Calculated properties

formula	symmetry	system	functional	work function φ [eV]
Hf5CoZn4	P4/mmm	(110) slab, 4.6 Å thin film	PBEsol	4.16